First-principles data

When a Ga atom (with a share of the trapped electrons; neighbours O at 1.83, 1.90 and 1.91 Å; nearest metal Ga at 2.43 Å; 1.72 Å from the defect) at an O vacancy (charge 0; the missing O was bonded to 2 Ga and 1 Zn; nearest metals Ga at 1.2 Å, Ga at 1.7 Å, Zn at 2.7 Å, Ga at 3.1 Å and Zn at 3.3 Å) in amorphous Ga-Zn mixed oxide with a molar Ga-to-Zn ratio of 1:1 is calculated with HSE06 ΔSCF on r2SCAN geometries (remark: not checked against measurements; a learned potential made the glass), the Ga 2p binding energy relative to the average for gallium in the defect-free film is -0.36 eV.
We ran LAK ΔSCF on r2SCAN geometries on a Ga atom (with a share of the trapped electrons; neighbours O at 1.86, 1.87 and 1.87 Å; nearest metal Zn at 2.61 Å; 1.63 Å from the defect) at an O vacancy (charge 0; the missing O was bonded to 1 Ga and 3 Zn; nearest metals Ga at 1.6 Å, Zn at 1.7 Å, Zn at 1.8 Å, Zn at 2.7 Å and Zn at 3.0 Å) in In-Ga-Zn oxide (amorphous, 1:3:6 metal atomic ratio) (remark: not checked against measurements; a learned potential made the glass) and found that its Ga 2p binding energy relative to the average for gallium in the defect-free film is -0.68 eV.